Computed values

Crystal; Case; Method; Remark; Initial-state Si 2p XPS shift produced by the defect at a single atomic site 1.7 Å from its center [eV]; Mean defect-induced chemical shift of the silicon 2p binding energy (initial state, 2 atoms at 2.4 Å from the defect centre) [eV]; Initial-state ΔBE(Si 2p) due to the defect (avg. of 2 atoms, lower ΔBE of 2 site types 2.6 Å from defect center) [eV]; Change in Si 2p binding energy on introducing the defect (initial-state model, single atom, higher in value of 2 kinds of site 2.6 Å from the defect centre) [eV]; Initial-state Si 2p XPS shift produced by the defect at a single atomic site 2.7 Å from its center [eV]; Initial-state Si 2p XPS shift produced by the defect at a single atomic site 2.8 Å from its center [eV]
SiO2/Si(001) stack (structure 3); "interstitial H (charge -1; 8.9 Å into the Si from the interface; nearest its centre are H at 0.0 Å, Si at 1.7 Å and Si at 2.4 Å) in a stack"; PBEsol on HSE06 geometries; "atoms' shifts narrowly missed their lab check; one small model of the interface"; -0.40; -0.35; -0.48; -0.32; -0.43; -0.28